{"formula": "CsAu3S2", "sg": "P-3m1", "xc": "DFT (PBEsol)", "remark": "without LO-TO splitting", "highest-frequency Γ mode without LO–TO splitting [cm-1]": 340}
{"formula": "SnPb7Si4", "sg": "P1", "xc": "MACE-MPA-0 (machine-learned potential)", "remark": "without LO-TO splitting", "highest-frequency Γ mode without LO–TO splitting [cm-1]": 408}
{"formula": "HfMoCN", "sg": "Pmn21", "xc": "DFT (PBEsol)", "remark": "without LO-TO splitting", "highest-frequency Γ mode without LO–TO splitting [cm-1]": 659}
{"formula": "AgSbSe", "sg": "C2/m", "xc": "PET-OMat-S (machine-learned potential)", "remark": "without LO-TO splitting", "highest-frequency Γ mode without LO–TO splitting [cm-1]": 178}